We ran optB88-vdW on TaCrC (P3m1) (+0.75% biaxial strain in the (11-20) plane) and found that its DOS within ~0.2 eV of E_F is 0.459 states/eV per atom and its average electron speed at the Fermi level is 3.806 10⁵ m/s.
We ran SOGGA11 on W₂RuCu (Cmmm, #65) (with the lattice vectors of W₂RuPt) and found that its DOS within ~0.2 eV of E_F is 0.647 states/eV per atom.
When CaLa₂Cd₃ (P4/mmm, #123) (with the lattice vectors of CaLa₂Zn₃) is calculated with HISS, the DOS within ~0.2 eV of E_F is 0.714 states/eV per atom.
When Ta₄AuIn₃ (P4/mmm, #123) is calculated with DFT-LDA, the DOS within ~0.2 eV of E_F is 0.555 states/eV per atom.
When NbIrCoAl (F-43m) is calculated with DFT-LDA, the DOS within ~0.2 eV of E_F is 0.760 states/eV per atom, the average electron speed at the Fermi level is 1.929 10⁵ m/s and the spin polarisation of the electronic states near the Fermi level is 4.38 %.
We ran HSEsol on Mg₃HfPd₄ (P4/mmm, #123) and found that its DOS within ~0.2 eV of E_F is 0.387 states/eV per atom.
When MgLaCo₂P₂ (P-3m1, #164) is calculated with BEEF-vdW, the DOS within ~0.2 eV of E_F is 0.681 states/eV per atom.
We ran BLYP on VCu3 (I4/mmm) (on the lattice of VNi3) and found that its DOS within ~0.2 eV of E_F is 1.080 states/eV per atom, its average electron speed at the Fermi level is 1.896 10⁵ m/s, its spin polarisation of the electronic states near the Fermi level is 44.63 % and its largest on-site spin moment is 1.428 μ_B.
We ran AM05 on ZnNi₂Ga (Fm-3m, #225) and found that its DOS within ~0.2 eV of E_F is 0.537 states/eV per atom and its average electron speed at the Fermi level is 5.947 10⁵ m/s.
We ran HSE on TaRu (P4/nmm, #129) and found that its DOS within ~0.2 eV of E_F is 0.495 states/eV per atom and its average electron speed at the Fermi level is 5.452 10⁵ m/s.
We ran r²SCAN on AlSb (P63/mmc) (+2% biaxial strain in the (0001) plane, other dimensions held) and found that its DOS within ~0.2 eV of E_F is 0.345 states/eV per atom, its average electron speed at the Fermi level is 8.283 10⁵ m/s and its average of the two in-plane principal stresses (tension taken as positive) is 2.517 GPa.
When MoPt2-type WPt₂ ((001) in-plane biaxial strain of +3%, no out-of-plane cell relaxation) is calculated with r²SCAN+D3(BJ)-ATM, the DOS within ~0.2 eV of E_F is 0.563 states/eV per atom, the average electron speed at the Fermi level is 5.501 10⁵ m/s, the ΔE vs. the undeformed cell is 58.78 meV per atom and the average of the two in-plane principal stresses (tension taken as positive) is 19.15 GPa.